(0001)-oriented wurtzite Al0.67Sc0.33N between shorted (110)-oriented molybdenum electrodes (8 cation planes thick, ordered alloy with zigzag chains of the rarer cation, bcc Mo strained to fit the film, single domain, with 1/3 F added for each outermost cation at its top interface, polarized away from the top interface) was studied in TASK on r2SCAN+rVV10 geometries (remark: not checked against measurements; an interface reacted), where its n-type Schottky barrier shift at the top interface with respect to the stoichiometric case equals 0.04 eV.